Simulation summary

According to hybrid DFT (HSE06), interstitial As (As(i)) in baddeleyite-type HfO2 (remark: a lower state may be missing; the host's gap may be too narrow; this method missed its lab check) has a (+3/+1) defect level above the top of the valence band of 3.02 eV, a (+3/+1) defect level below the bottom of the conduction band of 2.67 eV, a (+1/-1) defect level above the top of the valence band of 4.18 eV, a (+1/-1) defect level below the bottom of the conduction band of 1.51 eV, a (-1/-3) defect level above the top of the valence band of 4.40 eV and a (-1/-3) defect level below the bottom of the conduction band of 1.28 eV.
At the rev-vdW-DF2//r2SCAN+rVV10 level, the reaction Co* + 3 CO(g) → Co(CO)3(g) at the added Co atom (originally bonded to 3 Co) on (0001) surface of cobalt with one adatom (lateral cell area of 1.31 nm²) (remark: not checked against measurements) shows an overall reaction energy per atom removed of -1.72 eV.
According to RPBE ΔSCF on r2SCAN+rVV10 geometries, a C atom (bonded to H and 2 C, and to W of the surface; one of 3 alike) of intact adsorbed aniline on bare W(110) slab (coverage 0.88 × 10¹⁴ cm⁻²) (remark: not checked against measurements) has a C 1s core-level shift relative to C bonded to H and 2 C in gas-phase aniline (heavy-atom neighbors at 1.39 and 1.40 Å), with the work function of the adsorbate-free surface added of -0.88 eV.
At the HISS level, missing oxygen atom in amorphous In-Ga oxide with an In-to-Ga atomic ratio of 1:2 (model 7 (180 atoms/cell)) (remark: a learned potential made the glass; not checked against measurements) shows an E_c − E(+2/0), lowest-energy site for each charge state of -0.14 eV.